First-principles data

With r2SCAN+rVV10, we obtain for TlDyP₂Se₆ (P2₁, No. 4) (remark: without LO-TO splitting) a maximum zone-center phonon frequency (no LO-TO splitting) of 505 1/cm. Calculations on Cs2InF5 (Cmmm) with r2SCAN, of the electrons alone, at long wavelengths yield an index of refraction of 1.480 and a birefringence Δn of 0.019. Calculations on Y₂HTe₂ (P6̄m2, No. 187) with DFT (LDA) yield a calculated band-gap energy of 0.0 eV. Calculations on NaLi₂NbSe₄ (C2/m, No. 12) with r2SCAN+rVV10 yield a calculated density of 4.37 g/cm^3, a formation energy with respect to competing phases of 23 meV per atom and an atomization energy per atom of 3.90 eV atom⁻¹. With r2SCAN+rVV10, we obtain for Rb₂LiAlCl₆ (Fm3̄m, No. 225) a cell volume per atom of 23 Å^3/atom. With r2SCAN+rVV10, we obtain for NiAsP (Cc, No. 9) a cell volume per atom of 16 Å^3/atom. With anisotropic Eliashberg theory in PBEsol, we obtain for PtCu₃Be₄ (Im3̄m, No. 229) a critical temperature within the anisotropic Migdal–Eliashberg formalism of 2.8 K. Calculations on CsLuS₂ (P6₃/mmc, No. 194) with DFT-r2SCAN yield an electronic contribution to the dielectric constant of 4.77. With r2SCAN+rVV10, we obtain for K₃CuI₄ (I4̄3m, No. 217) a calculated density of 4.01 g/cm^3, a formation energy with respect to competing phases of 56 meV per atom and an atomization energy per atom of 2.85 eV atom⁻¹. With HSE06+D3, we obtain for LiCdAl₃As₄ (P6₃mc, No. 186) a magnetic moment per atom of 0.0 μB/atom. With DFT-r2SCAN, we obtain for Sr₂TiO₃(TeO₃) (R3, No. 146) a cell volume per atom of 14 Å^3/atom. With DFT-r2SCAN, we obtain for LuPdIn (P6̄2m, No. 189) a calculated density of 10.59 g/cm^3, a formation energy with respect to competing phases of -29 meV per atom, an atomization energy per atom of 4.47 eV atom⁻¹ and a density of states at the Fermi level of 0.70 per eV per atom. With DFT-HSE06, we obtain for BiAuO2 (P21/m) a calculated minimum direct band gap of 2.45 eV. With r2SCAN+D4, we obtain for NbI₃ (P6₃/mcm, No. 193) a maximum on-site magnetic moment of 1.15 Bohr magnetons and a saturation magnetization of 0.00 T. Calculations on LiZnIn (Pnma, No. 62) with DFT-r2SCAN yield a calculated density of 5.74 g/cm^3, a formation energy with respect to competing phases of 65 meV per atom, an atomization energy per atom of 2.02 eV atom⁻¹ and a density of states at the Fermi level of 0.18 per eV per atom. With r2SCAN+rVV10, we obtain for ZrO(C₄O₄) (P4/m, No. 83) an E_f of -1.4 eV atom⁻¹.